Computed values

Within r2SCAN+rVV10, a surface Rh atom (bonded to 9 Rh, and to O and C of the adsorbate; level with the adsorbate-free surface's top heavy atom) beside the adsorbed product of the step CoCp(CO)2 → Co(C5H5)(CO)* + CO* on clean (111) surface of rhodium (surface coverage 1.01 nm⁻²) (remark: the product may have lower forms) is found to have a shortest bond length Rh-Rh of 2.62 Å, a longest bond length Rh-Rh of 2.77 Å, a bond length Rh-O (to the adsorbate) of 2.19 Å and a bond length Rh-C (to the adsorbate) of 2.33 Å.